{"formula": "TmCo2Ge2", "sg": "I4/mmm", "xc": "PET-OMat-S (machine-learned potential)", "volume per atom [Å^3/atom]": 15.6}
{"formula": "Y2GaAu", "sg": "Amm2", "xc": "SCAN+rVV10", "volume per atom [Å^3/atom]": 23.2}
{"formula": "YNi2Zn", "sg": "Pmma", "xc": "r2SCAN", "volume per atom [Å^3/atom]": 15.9}
{"formula": "Sr2CaZn9", "sg": "C2/m", "xc": "PBEsol", "remark": "doubtful: it relaxed to a cell whose proportions differ from the given one's by over 8%", "volume per atom [Å^3/atom]": 19.1}